r²SCANh run on ClLaN2Zr in P3m1 finished: net magnetization = 0.00 μB per atom
DFT-r2SCAN run on LaPtB in I41md finished: bulk modulus K = 123 GPa
r²SCAN+U run on CdFeMo2O8 in P2 finished: cell volume per atom = 11.8 Å^3/atom
DFT-HSE06 run on chalcopyrite AlCuSe2 finished: calculated lowest direct bandgap = 2.30 eV [measured: band gap = 2.6 eV]